First-principles data

[r2SCAN+rVV10] 2-atom W cluster on the bare TiN(100) surface, lowest-energy flat-lying configuration: minimum intra-cluster W-W bond length = 2.26 angstrom, minimum distance to surface N atoms = 1.97 angstrom, cluster charge by Bader (QTAIM) partitioning = -0.06 e, sum of the Hirshfeld spin moments of the cluster atoms = 0.4 μ_B, adhesion energy from a single-point free-cluster reference at the supported geometry (positive if bound) = 5.70 eV
[r2SCAN+rVV10] 3-atom W cluster on bare β-Si₃N₄(0001), lowest-energy 3D or upright configuration (remark: the surface is metastable, as it has a lower form): minimum intra-cluster W-W bond length = 2.31 angstrom, minimum distance to surface N atoms = 1.94 angstrom, cluster charge by Bader (QTAIM) partitioning = 1.93 e, sum of the Hirshfeld spin moments of the cluster atoms = 0.0 μ_B, adhesion energy from a single-point free-cluster reference at the supported geometry (positive if bound) = 12.19 eV